{"formula": "AlAuS2", "sg": "C2/c", "case": "(001) in-plane biaxial strain of +1.5%", "xc": "DD-r2SCANH", "calculated smallest direct gap [eV]": 2.333}
{"formula": "Hg2Cu3S3Te2", "sg": "R3m", "xc": "vdW-DF3-opt1", "volume [Å³ per atom]": 22.6}